Calculated properties

Sr2PdGa (No. 160) by r2SCAN+rVV10 => exfoliation energy 38.7 meV/Å², exfoliation energy 163 meV/atom, layer states at Fermi level 0.72 per eV per atom, layer work function 2.83 eV, layer net moment 0.37 μB per formula unit
Na3BiO(OH)4·2H2O (No. 2) by r2SCAN+rVV10 => exfoliation energy 43.3 meV/Å², exfoliation energy 51 meV/atom, exfoliation energy without relaxing the layer 102.3 meV/Å²